DFT results

Ti2ZnGa3 [Cmmm], (0 1 0) slab | r²SCAN | work function: 4.2 eV
Ba2SrPd [Immm], (0 0 1) slab | r²SCAN | work function: 2.1 eV